{"formula": "beta-GaS", "case": "mobile holes (h⁺)", "xc": "PBEsol on HSE06 bands", "conductivity effective mass m*_a (300 K) [m_0]": 2.6, "m*_cond (∥ c, 300 K) [m_0]": 0.22}
{"formula": "chalcopyrite MgSiAs2", "sg": "I-42d", "case": "holes", "xc": "PBEsol on HSE06 bands + SOC", "conductivity effective mass m*_a (300 K) [m_0]": 0.54, "m*_cond (∥ c, 300 K) [m_0]": 0.25}